Computed values

formula, space group, case, functional, remark, result
cubic indium sesquioxide, -, "W atom occupying an In lattice site complexed with a native O interstitial, minimum-energy configuration at every charge state", HSE, not checked against measurements, "formation energy relative to the unstrained crystal at -1.5% hydrostatic volume strain, charge +1, Fermi energy at the valence band edge 24 meV; formation energy relative to the unstrained crystal at +1.5% hydrostatic volume strain, charge +1, Fermi energy at the valence band edge -25 meV; formation energy relative to the unstrained crystal at -2% biaxial strain in the (001) plane, most stable orientation, defect charge +1, Fermi energy at the valence band edge 58 meV; formation energy relative to the unstrained crystal at +2% biaxial strain in the (001) plane, most stable orientation, defect charge +1, Fermi energy at the valence band edge -45 meV; change in defect formation energy at -1% strain under uniaxial stress along [110] for charge state +1, most favorable orientation, Fermi level at the VBM -37 meV; change in defect formation energy at +1% strain under uniaxial stress along [110] for charge state +1, most favorable orientation, Fermi level at the VBM -41 meV"
N2 on Mo(110) with 2.9 preadsorbed (CH3)3CN per nm², -, 1.75 nm² of surface per periodic cell, optB88-vdW//rev-vdW-DF2, the same calculation in rev-vdW-DF2 missed its lab check on clean surfaces; the clean surface's cell may differ in width, ΔΔE_ads vs. clean surface (positive = weaker binding) 0.13 eV
amorphous AlN with one added Ti atom, -, "total cell charge 0, mean over cells of the lowest-energy site", r²SCAN, not checked against measurements; a learned potential made the glass, incorporation energy with respect to bulk Ti 0.93 eV; E_sol vs. isolated Ti atom -3.72 eV
aqueous cleavage of the Si-N bond of Si(NH2)(OH)2-NHSiH3 (a cluster model of silicon nitride) by the HO2⁻ anion with its O-O bond intact, -, "associative attack at 1 molar etchant, with 3 more water molecules included explicitly", r2SCAN-D4/SMD//B3LYP-D4, this method missed its lab check, free energy of the product complex with respect to the isolated reactants at 25 °C -31.0 kJ mol⁻¹
2H-MoS2, P63/mmc, "F on S's site next to O on S's site, 2H polytype, at the measured lattice, charge -1, Cs symmetry, local vibrational mode: the 2nd highest of 4", r²SCAN, may lie within the host's longitudinal optical band, harmonic wavenumber 504 1/cm
pristine Ir(111), -, "C atom (in C7H9Ru; bonded to 2 H and 2 C) of the adsorbed product of the step Ru(EtCp)2 → Ru(EtCp)* + EtCp*, adsorbed at a surface density of 0.98 × 10¹⁴ per cm²", r2SCAN ΔSCF on r2SCAN+rVV10 geometries, "its lab check passed, but had no case like this; the product may have lower forms", "binding energy of the C 1s photoemission line (zero at the Fermi level, calibrated using one measured line) 284.82 eV"
"hydroxylated α-Al2O3(0001), with 15.3 bridging OH per nm²", -, "those unreacted O-H bonds that were held in place (12 per cell) around the step O-H* + HfI4 → O-HfI3* + HI, 1.4 nm² cell", finite-field PBEsol, not checked against measurements; each bond is taken as a local mode, "summed IR stretch intensity (before the step, E ⊥ surface) 65 km/mol"
monoclinic (P21/c) ZrO2 with N on 3.12% of the anion sites and compensating vacancies on 1.56% of the O sites, -, "clamped to the polar phase's (111) plane at +2% biaxial strain, in its own lowest orientation, Zr32O61N2 cell", HSE06 on r2SCAN+rVV10 geometries, not checked against measurements, relative energy (polar Pca2_1 film = 0) -19.0 meV per formula unit
otherwise clean GaP(110) surface, -, "reaction SiH3* → SiH2* + H* (decomposition of an adsorbed fragment; the group's H moves to a surface Ga atom that is two bonds from its site, and its Si atom bonds to a surface P atom that is three or more bonds from its site) at two bonded surface atoms (Ga-SiH3 and P-H), calculated in a cell of 1.25 square nanometers", RPBE//r2SCAN+rVV10, r2SCAN+rVV10 missed its lab check on barriers, barrier height ΔE‡ 0.93 eV; reverse barrier height 0.81 eV
ordinary Si–O bond in the vicinity of the interface of amorphous La2O3 on amorphous SiO2, -, "2.7 Å into the amorphous SiO2 from interface 1, total charge 0, reaction: Si-O + NH3 → Si-NH2 + H-O", r2SCAN + transition-state theory with a kT/h prefactor, one path at one site in one model; not checked against measurements, log10 of the ZPE-corrected forward rate constant in s⁻¹ at 125 °C -18.7; log10 of the ZPE-corrected forward rate constant in s⁻¹ at 400 °C -5.5; log10 of the ZPE-corrected reverse rate constant in s⁻¹ at 125 °C -18.5; log10 of the ZPE-corrected reverse rate constant in s⁻¹ at 400 °C -5.5
amorphous indium gallium zinc oxide with an atomic ratio of In:Ga:Zn = 5:1:3, -, "Zn atom (bonded to 4 O; 2.62 Å from the defect) at interstitial H (charge -1; as H on metal; nearest metals Zn at 1.7 Å, In at 1.9 Å, Zn at 2.6 Å, In at 3.2 Å and In at 3.3 Å)", LAK on r2SCAN geometries, such values missed their lab check; a learned potential made the glass; usually not the lowest form at this charge; includes a lasting rearrangement of the glass, ⁶⁷Zn quadrupolar coupling constant C_Q -14.2 MHz
"initially bare cubic TaN(100), then modified (added Cl: 1.3 per nm²)", -, "recoil ejection of Cl from the surface, Cl knocked outward at 0° to the surface normal, no atom higher, 1 Cl-Ta bond to the substrate, 0.77 nm² supercell at 0 K", PBEsol on r2SCAN geometries, not checked against measurements, unrelaxed removal energy of neutral Cl (all atoms fixed) 4.70 eV
amorphous In-Zn mixed oxide with a molar In-to-Zn ratio of 1:5, -, "O atom (bonded to 1 In and 3 Zn; 2.60 Å from the defect) at an O vacancy holding two H (charge +2; as one H on metal and a hydroxyl; the missing O was bonded to 2 In and 2 Zn; nearest metals Zn at 1.8 Å, In at 2.4 Å, In at 2.4 Å, Zn at 2.8 Å and Zn at 3.6 Å)", r²SCAN, "not checked against measurements; a learned potential made the glass; without the cell's charged background, about 0.2 eV higher per unit of positive charge; with the core hole its sign may differ", "O 1s XPS binding energy shift (initial-state approximation) referenced to the mean of all O sites in the defect-free film 0.06 eV; O 1s binding energy shift in the initial-state approximation, relative to the same atom without the defect 0.23 eV"
α-cristobalite SiO2(101) surface with 4.9 single silanol groups/nm², -, "reaction O-H* + SnCl4 → O-SnCl3* + HCl (first ligand exchange), calculated in a cell of 1.63 square nanometers", r2SCAN+rVV10, -, "position of the slab's highest filled level on the vacuum scale prior to the reaction step -8.31 eV; lowest unoccupied energy level of the starting slab with respect to vacuum -1.59 eV; E_HOMO (slab, vs. vacuum, after reaction, any gas product removed) -7.89 eV; position of the reacted slab's lowest empty electronic state relative to E_vac after release of any product gas -3.84 eV"
a-HfO2/a-In3GaZn2O8 stack, -, Hf atom (bonded to 7 O at 2.03 to 2.30 Å; bonded to the added O; 3.2 Å into the amorphous HfO2 from the interface) at interstitial O (charge -2; 2.7 Å into the amorphous HfO2 from the interface) in a stack, HSE06 ΔSCF, atoms' shifts narrowly missed their lab check; one small model of the interface; includes a wider rearrangement of the stack; atoms move off their sites; the frozen core made Hf's shifts 21% too large in test molecules, Hf 4f XPS peak shift toward higher binding energy from the average position inside the amorphous HfO2 before the defect is introduced -0.23 eV
clean cation-polar (A) GaAs(111)-2×2 surface, -, "reaction PH3(g) → PH2* + H* (dissociative adsorption; PH2 goes to the Ga atom and H to the As atom) at two bonded surface atoms (bare Ga and bare As), cell cross-section 1.66 nm² parallel to the surface", r2SCAN+rVV10, -, TS distance between the P and Ga atoms that become bonded 2.39 Å; TS distance between the H and As atoms that become bonded 1.74 Å; transition-state interatomic distance of the P–H bond broken in the reaction 1.80 Å; lower bound on the imaginary mode frequency at the first-order saddle point 798 1/cm